DFT results

amorphous phase of In-Ga-Zn-O with 1:1:2 cation stoichiometry, In atom (bonded to 5 O at 2.06 to 2.30 Å), defect-free, quenched sample 6; HSE06 on r2SCAN geometries (remark: such values missed their lab check, which had only other elements; a learned potential made the glass); QCC C_Q for In-115 -147 MHz
amorphous form of InGaZnO₄, In atom (with a share of the trapped electrons; neighbours O at 2.15, 2.23, 2.31, 2.31 and 2.34 Å; nearest metal In at 2.81 Å; 2.98 Å from the defect) at interstitial H (charge -1; as a hydroxyl; nearest metals Zn at 2.2 Å, Zn at 2.3 Å, Ga at 2.4 Å, In at 2.7 Å and In at 3.0 Å); DFT (r2SCAN) (remark: such values missed their lab check, which had only other elements; a learned potential made the glass; it may ionize in a larger cell; metals trap two of the electrons, and in HSE06 such forms are almost never as stable as charge +1; includes a lasting rearrangement of the glass); QCC C_Q for In-115 -306 MHz; electric-field-gradient (EFG) asymmetry η 0.33